| Crystal | Space group | System | Functional | Result |
|---|---|---|---|---|
| cubic Rb2Se (111) | - | d_slab = 18.4 Å | r2SCAN+rVV10 | ionisation energy 3.20 eV |
| Pt3W (100) | I4/mmm, no. 139 | d_slab = 7.8 Å | GGA-PBE | work function φ 5.37 eV |